Simulation summary

non-crystalline Ga-Zn oxide of metal composition Ga:Zn = 2:1, Ga atom (neighbours O at 1.84, 1.85 and 1.97 Å; nearest metal Zn at 2.80 Å; 2.26 Å from the defect) with the most spin in its sphere at an O vacancy (charge +1; the missing O was bonded to 2 Ga and 2 Zn; nearest metals Ga at 2.2 Å, Ga at 2.3 Å, Zn at 2.4 Å, Zn at 2.6 Å and Ga at 3.5 Å) / DFT (r2SCAN) (remark: a learned potential made the glass; this form is never the stable one in HSE06) / net s spin on the atom (in its PAW sphere) 0.111 electrons / net p spin on the atom (in its PAW sphere) 0.106 electrons / net d spin on the atom (in its PAW sphere) 0.010 electrons
amorphous indium gallium zinc oxide with an atomic ratio of In:Ga:Zn = 1:1:4, O atom (neighbours Zn at 1.88 Å (which has 4 O), In at 2.06 Å (3 O), In at 2.14 Å (5 O); 2.91 Å from the defect) at an O vacancy holding one H (charge 0; as H on metal; the missing O was bonded to 2 In and 2 Zn; nearest metals In at 1.9 Å, In at 2.2 Å, Zn at 2.3 Å, Zn at 2.5 Å and In at 3.5 Å) / DFT (r2SCAN) (remark: a learned potential made the glass; it may ionize in a larger cell; this form is never the stable one in HSE06) / net s spin on the atom (in its PAW sphere) 0.007 electrons / net p spin on the atom (in its PAW sphere) 0.061 electrons
non-crystalline In-Ga oxide of metal composition In:Ga = 1:5, Ga atom (neighbours O at 1.85, 1.90, 1.99, 2.04 and 2.29 Å; H at 1.84 Å; nearest metal Ga at 2.77 Å; 1.84 Å from the defect) with the most spin in its sphere at an O vacancy holding two H (charge +1; as H2; the missing O was bonded to 3 Ga; nearest metals Ga at 2.2 Å, Ga at 2.2 Å, Ga at 2.5 Å, In at 3.5 Å and Ga at 3.7 Å) / DFT (r2SCAN) (remark: a learned potential made the glass; it may ionize in a larger cell; this form is never the stable one in HSE06) / net s spin on the atom (in its PAW sphere) 0.065 electrons / net p spin on the atom (in its PAW sphere) 0.057 electrons / net d spin on the atom (in its PAW sphere) 0.016 electrons
non-crystalline Ga-Zn oxide of metal composition Ga:Zn = 1:2, O atom (neighbours Zn at 1.93 Å (which has 3 O), Zn at 2.04 Å (4 O), Zn at 2.07 Å (4 O), Zn at 2.11 Å (4 O); 2.14 Å from the defect) at an O vacancy (charge +1; the missing O was bonded to 4 Zn; nearest metals Zn at 1.8 Å, Zn at 2.2 Å, Zn at 2.2 Å, Zn at 2.5 Å and Zn at 3.3 Å) / DFT (r2SCAN) (remark: a learned potential made the glass; it may ionize in a larger cell; this form is never the stable one in HSE06) / net s spin on the atom (in its PAW sphere) 0.010 electrons / net p spin on the atom (in its PAW sphere) 0.044 electrons
low-density a-InGaZnO4 (ρ = 5.24 g/cm³), In atom (neighbours O at 2.08, 2.08, 2.23, 2.40 and 2.47 Å; nearest metal Zn at 2.98 Å; 3.77 Å from the defect) at an O vacancy holding one H (charge 0; as H on metal; the missing O was bonded to 2 Ga and 1 Zn; nearest metals Ga at 1.7 Å, Ga at 1.8 Å, Zn at 3.1 Å, Zn at 3.4 Å and In at 3.8 Å) / HSE06 on r2SCAN geometries (remark: a learned potential made the glass; this form is never the stable one in HSE06) / net s spin on the atom (in its PAW sphere) 0.035 electrons / net p spin on the atom (in its PAW sphere) 0.032 electrons / net d spin on the atom (in its PAW sphere) 0.010 electrons
non-crystalline Ga-Zn oxide of metal composition Ga:Zn = 1:1, Zn atom (neighbours O at 2.02, 2.02, 2.08, 2.10 and 2.12 Å; nearest metal Ga at 2.90 Å; 4.94 Å from the defect) at an O vacancy (charge +1; the missing O was bonded to 2 Ga and 1 Zn; nearest metals Ga at 1.6 Å, Ga at 1.8 Å, Zn at 2.5 Å, Ga at 3.0 Å and Zn at 3.3 Å) / HSE06 on r2SCAN geometries (remark: a learned potential made the glass; this form is never the stable one in HSE06) / net s spin on the atom (in its PAW sphere) 0.002 electrons / net p spin on the atom (in its PAW sphere) 0.002 electrons / net d spin on the atom (in its PAW sphere) 0.002 electrons
non-crystalline Ga-Zn oxide of metal composition Ga:Zn = 5:1, Zn atom (neighbours O at 1.91, 1.91, 1.95 and 2.48 Å; nearest metal Ga at 3.02 Å; 4.51 Å from the defect) at an O vacancy (charge +1; the missing O was bonded to 3 Ga; nearest metals Ga at 1.7 Å, Ga at 1.8 Å, Ga at 2.3 Å, Ga at 3.4 Å and Ga at 3.4 Å) / LAK on r2SCAN geometries (remark: a learned potential made the glass; this form is never the stable one in HSE06) / net s spin on the atom (in its PAW sphere) 0.002 electrons / net p spin on the atom (in its PAW sphere) 0.002 electrons / net d spin on the atom (in its PAW sphere) 0.003 electrons
amorphous indium gallium zinc oxide with an atomic ratio of In:Ga:Zn = 3:1:2, H atom (neighbours In at 2.40 Å (which has 5 O); nearest O at 2.40 and 2.58 Å) with the most spin in its sphere at interstitial H (charge 0; as H on metal; nearest metals In at 2.4 Å, Zn at 2.7 Å, Zn at 2.8 Å, Zn at 3.0 Å and In at 3.1 Å) / LAK on r2SCAN geometries (remark: a learned potential made the glass; the structure isn't a minimum in HSE06; this form is never the stable one in HSE06) / net s spin on the atom (in its PAW sphere) 0.342 electrons
amorphous indium gallium zinc oxide with an atomic ratio of In:Ga:Zn = 2:1:2, Ga atom (neighbours O at 1.79, 1.86, 1.91 and 1.93 Å; nearest metal Zn at 2.88 Å; 3.27 Å from the defect) at interstitial H (charge 0; as H on metal; nearest metals Zn at 1.7 Å, Zn at 2.0 Å, In at 3.1 Å, Ga at 3.1 Å and Zn at 3.3 Å) / HSE06 on r2SCAN geometries (remark: a learned potential made the glass; the structure isn't a minimum in HSE06; this form is never the stable one in HSE06) / net s spin on the atom (in its PAW sphere) -0.002 electrons / net p spin on the atom (in its PAW sphere) -0.002 electrons / net d spin on the atom (in its PAW sphere) 0.001 electrons
amorphous indium gallium zinc oxide with an atomic ratio of In:Ga:Zn = 2:1:1, In atom (neighbours O at 2.12, 2.22, 2.23, 2.26, 2.31 and 2.31 Å; nearest metal Zn at 3.17 Å; 4.57 Å from the defect) at an O vacancy (charge +1; the missing O was bonded to 3 In and 1 Ga; nearest metals In at 1.9 Å, In at 2.0 Å, Ga at 2.4 Å, In at 2.8 Å and Zn at 3.3 Å) / LAK on r2SCAN geometries (remark: a learned potential made the glass; it may ionize in a larger cell; this form is never the stable one in HSE06) / net s spin on the atom (in its PAW sphere) 0.005 electrons / net p spin on the atom (in its PAW sphere) 0.002 electrons / net d spin on the atom (in its PAW sphere) 0.001 electrons
non-crystalline In-Zn oxide of metal composition In:Zn = 1:3, O atom (neighbours Zn at 1.91 Å (which has 3 O), Zn at 1.97 Å (4 O), Zn at 1.99 Å (4 O), In at 2.42 Å (6 O); 2.49 Å from the defect) at an O vacancy holding two H (charge +1; as two H on metals; the missing O was bonded to 2 In and 2 Zn; nearest metals Zn at 1.8 Å, Zn at 2.4 Å, In at 2.5 Å, In at 2.6 Å and Zn at 2.7 Å) / HSE06 on r2SCAN geometries (remark: a learned potential made the glass; the structure isn't a minimum in HSE06; this form is never the stable one in HSE06) / net s spin on the atom (in its PAW sphere) 0.004 electrons / net p spin on the atom (in its PAW sphere) 0.146 electrons
amorphous indium gallium zinc oxide with an atomic ratio of In:Ga:Zn = 5:1:6, In atom (neighbours O at 2.08, 2.09, 2.18, 2.21 and 2.46 Å; nearest metal Zn at 2.99 Å; 2.4 Å from the defect) at an O vacancy (charge +1; the missing O was bonded to 4 In; nearest metals In at 1.7 Å, In at 2.2 Å, In at 2.3 Å, In at 2.4 Å and Zn at 3.7 Å) / HSE06 on r2SCAN geometries (remark: a learned potential made the glass; it may ionize in a larger cell; this form is never the stable one in HSE06) / net s spin on the atom (in its PAW sphere) 0.019 electrons / net p spin on the atom (in its PAW sphere) 0.003 electrons / net d spin on the atom (in its PAW sphere) 0.004 electrons